Simulation summary

Mo interstitial inside the layer of free-standing monolayer 2H-MoTe2 | rev-vdW-DF2 (remark: not checked against measurements) | binding energy of the free neutral atom to the sheet (positive if bound) 4.58 eV
Fe interstitial inside the layer of free-standing monolayer 2H-WS2 | r2SCAN+rVV10 (remark: the same atoms are lower as another defect; not checked against measurements) | binding energy of the free neutral atom to the sheet (positive if bound) -1.10 eV
substrate-free 1L 2H-WSe2 with one Na adatom | HSE06 (remark: depends on the cell's size; not checked against measurements) | binding energy of the free neutral atom to the sheet (positive if bound) 0.54 eV
Na adatom on free-standing monolayer h-BN | rev-vdW-DF2 (remark: not checked against measurements) | binding energy of the free neutral atom to the sheet (positive if bound) 0.15 eV